When the reaction Hf(NEtMe)4 → C12H31HfN4* + H* (by C-H scission; Hf(NEtMe)4 = tetrakis(ethylmethylamido)hafnium) at a full inhibitor layer of acetylacetone (enol) (bound by Hacac → C5H7O2* + ½ H2; 2.5 per nm²) on bare Ru(0001) surface (cell footprint 1.57 nm²) is calculated with optB88-vdW//r2SCAN+rVV10 (remark: not checked against measurements; an unconfirmed saddle; the inhibitors move aside, over an unknown barrier), the TS energy relative to separated reactants is 0.40 eV, the reaction barrier from the adsorbed state is 1.82 eV and the ΔETS = ETS(with inhibitor) − ETS(without inhibitor), best site on each surface is 3.03 eV.
We ran transition-state theory on r2SCAN-D4//PBE0-D3(BJ) on the gas-phase reaction Ta(NtBu)Et3 → Ta(NtBu)HEt2 + C2H4 (remark: not checked against measurements; the saddle lies below the separated products) and found that its log10 of the high-pressure-limit rate constant in s⁻¹ at 200 °C is -1.0, its log10 of the high-pressure-limit rate constant in s⁻¹ at 300 °C is 1.4 and its log10 of the high-pressure-limit rate constant in s⁻¹ at 400 °C is 3.1.
We ran HSE06 ΔSCF on r2SCAN geometries on B in an interstitial position in zinc blende Si₀.₅Ge₀.₅ (an ordered alloy, charge +1, atom: Si with 1 B at 2.02 Å, 3 Si at 2.56 to 2.57 Å and 3 Ge at 2.58 Å, part of the defect) (remark: such values missed their lab check; one k-point can split like atoms by about 0.3 eV; the frozen core may make Si's shifts 10 to 20% too large) and found that its ΔBE(Si 2p) vs. defect-free bulk is 1.22 eV.
We ran r2SCAN with HSE06 band edges on a Ru dopant on a Si site in tetragonal ordered Ge₀.₂₅Si₀.₇₅ (P4̄m2) (ordered alloy, Wyckoff 1c, NN: 4 Si, d_avg = 2.36 Å, growth limit of lowest defect formation energy, Δμ(Ru) = -1.7 eV, Δμ(Si) = 0 eV vs. elements) (remark: not checked against measurements) and found that its formation energy (charge 0, Fermi level at VBM) is 2.50 eV, its formation energy (charge -1, Fermi level at VBM) is 3.57 eV, its formation energy (charge -2, Fermi level at VBM) is 4.91 eV and its midgap formation energy is 2.50 eV.
When a C atom (bonded to 3 H and Si; one of 3 alike) of intact adsorbed SiHMe3 on hydroxylated m-HfO₂(1̄11) with terminal and bridging OH coverages of 2.3 and 2.3 nm⁻² (at a coverage of 0.76/nm²) is calculated with PBEsol ΔSCF on r2SCAN+rVV10 geometries (remark: not checked against measurements), the core-level C 1s binding-energy shift (relative to C bonded to 3 H and Si in gaseous SiHMe3) is -0.38 eV.
When a 1T-SnS₂-monolayer-supported Mo5 cluster (lowest-energy structure lying parallel to the surface) is calculated with r2SCAN+rVV10 (remark: the flat form isn't level), the closest Mo···Mo contact within the cluster is 2.25 angstrom, the nearest-neighbour distance to surface S is 2.30 angstrom, the Bader charge transfer from the cluster to the support (positive when the cluster loses electrons) is 2.94 e, the Σm_Hirshfeld over the cluster atoms (spin only) is 0.0 μ_B and the adhesion energy from a single-point free-cluster reference at the supported geometry (positive if bound) is 9.46 eV.
We ran r2SCAN meta-GGA on an O atom (bonded to 3 In and 1 Ga; 3.79 Å from the defect) at an O vacancy (charge +2; the missing O was bonded to 3 In and 1 Zn; nearest metals Zn at 1.9 Å, In at 1.9 Å, In at 2.6 Å, In at 2.9 Å and In at 3.0 Å) in amorphous In-Ga-Zn oxide (In:Ga:Zn = 3:1:2) (remark: such values missed their lab check; a learned potential made the glass) and found that its ¹⁷O NMR quadrupolar coupling parameter C_Q is 4.11 MHz and its electric-field-gradient (EFG) asymmetry η is 0.34.
When Pt8In2As (P4/mmm) (r2SCAN structure) is calculated with HSE06 hybrid DFT, the Sharvin conductance per unit area through the (001) plane is 0.264 ×10¹⁵ S/m², the Sharvin conductance per unit area through the (100) plane is 0.353 ×10¹⁵ S/m², the Sharvin conductance per unit area through the (110) plane is 0.364 ×10¹⁵ S/m², the Sharvin conductance per unit area through the (101) plane is 0.346 ×10¹⁵ S/m² and the Sharvin conductance per unit area through the (111) plane is 0.360 ×10¹⁵ S/m².